r2SCAN meta-GGA run on monoclinic Ga4AlSb5 (space group Cm), neutral Sb vacancy (VSb) (site 1 of 5), 30-atom cell, from the pure elements (remark: doubtful: it includes the strain energy of another functional's geometry) finished: defect formation energy = 3.17 eV
r2SCAN meta-GGA run on trigonal SrMgCu2Si2 (space group P-3m1), neutral Cu antisite on the Mg site (CuMg), 24-atom cell finished: density of states within about 0.4 eV of the Fermi level = 0.392 states/eV per atom